Simulation summary

Task: estimate the hybrid DFT (HSE06) result for intermetallic NbRuPtAl [No. 119].
Answer: E_f -0.83 eV per atom

Q: What does rMS-RPBEl give for intermetallic Li3Cu [No. 225]?
A: The volume is 15.7 Å³ per atom.

Task: estimate the SCAN result for PbSiGe2 [No. 12].
Answer: calculated bandgap 0.00 eV

Task: estimate the WC result for intermetallic Be4IrTl [No. 216].
Answer: calculated bandgap 0.00 eV

Q: What does optB86b-vdW give for titanium orthosilicate [No. 30]?
A: The E_f is -3.02 eV per atom.

Q: What does MS2 give for Mn3CdN (manganese cadmium nitride) [No. 221] (remark: not the ground state)?
A: The calculated bandgap is 0.00 eV.

Task: estimate the DFT (r2SCAN) result for Mg2Hg2STe3 [No. 25].
Answer: lowest zone-center optical phonon frequency (negative if imaginary) 16.97 cm^-1

Task: estimate the DFT-PBEsol result for intermetallic VFeIrPt [No. 47] (remark: doubtful).
Answer: lowest zone-center optical phonon frequency (negative if imaginary) 85.50 cm^-1

Task: estimate the SG4 result for Ag2HgGeSe2Te2 [No. 42] (+3% uniaxial strain along [100]).
Answer: calculated bandgap 0.00 eV

Q: What does rev-vdW-DF2 give for bulk Janus 3R-MoSSe?
A: The lowest zone-center optical phonon frequency (negative if imaginary) is 204.1 cm^-1.

Q: What does DFT (r2SCAN) give for zinc silicon nitride [No. 160] (at 2.5 GPa)?
A: The volume is 10.3 Å³ per atom.

Task: estimate the SevenNet-l3i5+D3(BJ) (machine-learned potential) result for LiSr2AsO [P4/mmm].
Answer: elastic modulus C44 35.69 GPa, Poisson's ratio νH in the Hill approximation 0.235, vL (polycrystal) 4.678 km/s, S-wave velocity of the polycrystalline material 2.752 km/s and Debye temperature (elastic) 330.6 K